{"formula": "FeAlGe2 (iron aluminum germanide)", "sg": "R-3m, no. 166", "xc": "r2SCAN", "remark": "the magnetic order is undecided", "net magnetic moment [μB per atom]": 0.59}
{"formula": "Hg4SiO4", "sg": "P-1, no. 2", "xc": "r²SCAN+rVV10", "volume [Å³ per atom]": 17.1}